Computed values

According to MACE-MPA-0 (machine-learned potential), tetragonal Ti2TaNbN4 (space group #139) has a volume per atom of 10.2 A^3/atom.
According to PBEsol, TaV2C2 (space group Immm) has a volume per atom of 11.2 A^3/atom.